Computed values

Ba2La3Si7 (space group P-62m)
functional: r2SCAN
theoretical energy band gap: 0.00 eV

Ba2MgBr6 (space group P21/c)
functional: r²SCAN+rVV10
theoretical energy band gap: 5.21 eV

Tl3Cr2PuTe6 (space group C2/m)
functional: HSE06
theoretical energy band gap: 0.00 eV

Cs2Tl2Sb (space group C2/c)
functional: HSE06
theoretical energy band gap: 0.12 eV